Computed values

## free pair of neutral helium and aluminum atoms, best candidate found for the electronic ground state
scalar-relativistic r2SCAN results
energy separation of the two lowest-lying electronic configurations found at an internuclear distance of 2.6 Å: 0.37 eV
energy separation of the two lowest-lying electronic configurations found at an internuclear distance of 2.8 Å: 0.25 eV